DFT results

ZnO, Sc replacing Zn, q = +1 / DFT-HSE06 / d(Sc–O) for the 3 closest O atoms 1.99 Å / force constant k of the Sc–O stretch (3 nearest O atoms) 10.6 eV/Å² / Sc–O distance (4th nearest O atom) 2.00 Å / k_stretch(Sc–O) for the 4th nearest O 9.7 eV/Å²